Calculated properties

DFT (r2SCAN) predicts that Ca₂Rh₂In₇Sn (P1) (near pair) has a minimum distance between the two tin atoms of 3.154 Å. r2SCAN+rVV10 gives a neutral Fe vacancy (site 1 of 2) in Fe6AlGe (P-6m2) (24-atom cell) a D(E) averaged from about 0.4 eV below to about 0.4 eV above EF of 0.600 states/eV per atom, a DOS spin polarization near EF of -40.04 %, a total spin magnetic moment of the cell of 43 μB and a largest atomic spin magnetic moment of 2.735 μB. DFT (r2SCAN) gives Zr at the Y position in YAl₆ (P4/nbm) (1 of 4 replaced) a D(E) averaged from about 0.4 eV below to about 0.4 eV above EF of 0.301 states/eV per atom. hybrid DFT (HSE06) predicts that a neutral O interstitial in In4Al3P7 (R3m) (42-atom cell) has a calculated largest energy gap near the Fermi level of 1.721 eV and a calculated highest occupied to lowest unoccupied eigenvalue gap of 1.721 eV.